Calculated properties

[MACE-MPA-0 (machine-learned potential)] Ti3NbO8 [#25], -1.2% biaxial strain in the (010) plane: strain-induced change in total energy = 2.471 meV per atom, average in-plane stress (σxx + σyy)/2 (tensile > 0) = -1.849 GPa